DFT results

[r²SCAN] Bi25VO40 [C2], (11-1) surface (remark: perhaps lowered by a distortion): surface energy γ = 0.55 J/m^2
[a fit to the RPA's screening (on r2SCAN's bands)] ordered Mg₀.₂Hg₀.₈Se₀.₁S₀.₉ [P1]: range-separation parameter μ = 1.26 Å⁻¹
[derived from HSE06, and from the study of a defect (r2SCAN, against HSE06's band edges)] FO₄Sc₃ [Pnma], H interstitial: H⁺ formation energy at the hydrogen donor level = 1.50 eV
[HSEsol] CdIn₃₂S₃₁Sn₈ [P1]: magnetic moment = 0.00 μB per atom
[r²SCAN] Re₂Ti [I4/mmm]: shear elastic modulus = 142 GPa, tensile modulus = 367 GPa
[HSE] Mg2Mo3O8 [P63mc]: calculated E_gap = 2.98 eV
[HSEsol] B₆Ba₁₇HgO₁₈Sb₆ [P31m]: volume = 24.0 Å3/atom
[r²SCAN] Ga₂Ir₃Sc [Cmmm], (010) facet: vacuum work function = 4.97 eV
[HSE] Ba₈NiO₈₇P₁₆Ta₁₆ [R3]: bandgap calculated with spin–orbit coupling (SOC) = 2.00 eV
[r²SCAN] Ag₂Lu₃Zn₂ [I4/mmm]: shear elastic modulus = 41 GPa, tensile modulus = 104 GPa
[r²SCAN] Ta2NiRu [Cmcm], (201) surface: vacuum work function = 4.25 eV
[r2SCAN+rVV10] defect chalcopyrite cadmium aluminum sulfide, (100) facet: ionization energy = 6.66 eV